Formula, Symmetry, Case, Functional, Remark, Result, measured
Ba₂F₂BrI, "P4mm, no. 99", -, HISS, -, theoretical max. energy gap near EF 5.833 eV; theoretical gap between the highest occupied and lowest unoccupied levels 5.833 eV, -
Cs4AuHCl2, P2/m, "I substituting for Cl (site 1 of 2), 1 in 8", MS-PBEl, -, theoretical max. energy gap near EF 2.914 eV; theoretical gap between the highest occupied and lowest unoccupied levels 2.914 eV, -
ordered GaSe₀.₅S₀.₅, "R3m, no. 160", "point defect Cl_Se, 1 out of 7", rev-vdW-DF2, -, theoretical max. energy gap near EF 0.990 eV; theoretical gap between the highest occupied and lowest unoccupied levels 0.000 eV, -
LiScSi₂O₆ pyroxene, "C2/c, no. 15", "point defect N_O (4-fold site), 1 out of 24", r2SCAN0, doubtful, theoretical max. energy gap near EF 4.337 eV, -
4H-ZnS, -, "point defect Sn_S (site 1 of 2), 1 out of 16", AM05+U, "doubtful: the moment doesn't fit the electron count, so bands are partly filled on this k-mesh", theoretical max. energy gap near EF 0.318 eV; theoretical gap between the highest occupied and lowest unoccupied levels 0.000 eV, "undoped ZnS (4H, P63mc): band gap = 3.85 eV"
RbYIn₂Cl₆, "R3, no. 146", "point defect Br_Cl (site 2 of 2), 1 out of 24", HSE06, -, theoretical max. energy gap near EF 4.282 eV; theoretical gap between the highest occupied and lowest unoccupied levels 4.282 eV, -
O1-NiO2, P-3m1, "Br substituting for O, 16.7% Br", optB88-vdW, -, theoretical max. energy gap near EF 0.363 eV; theoretical gap between the highest occupied and lowest unoccupied levels 0.000 eV, -
2H-WTe₂, "P6₃/mmc, no. 194", -, GW (G0W0@HSE06), -, theoretical max. energy gap near EF 1.204 eV; theoretical gap between the highest occupied and lowest unoccupied levels 1.204 eV, "WTe2 (1T', 6-layer polytype): band gap = 0.06 eV (quantum spin Hall monolayer on bilayer graphene/6H-SiC, scanning tunneling spectroscopy)"
ordered LiInS₀.₅Te₁.₅, "C2, no. 5", "point defect I_Te (site 1 of 2), 1 out of 12", PBEsol, -, theoretical max. energy gap near EF 1.078 eV; theoretical gap between the highest occupied and lowest unoccupied levels 0.000 eV, -
Mg₃Zn₃S₄Se₂, "Cm, no. 8", "point defect Al_Zn (site 1 of 3), doped with 16.7% aluminum", HSE06, "doubtful: the k-mesh, or the interpolation on it, may be too coarse", theoretical max. energy gap near EF 3.263 eV, -
CdIn2O4, I41/amd, "Hf substituting for Cd, 1 in 4", r2SCAN, -, theoretical max. energy gap near EF 1.413 eV; theoretical gap between the highest occupied and lowest unoccupied levels 0.000 eV, -
BaMg2O3, Immm, "Br substituting for O (6-fold site), 6.67% Br", r2SCAN, -, theoretical max. energy gap near EF 3.783 eV; theoretical gap between the highest occupied and lowest unoccupied levels 0.000 eV, -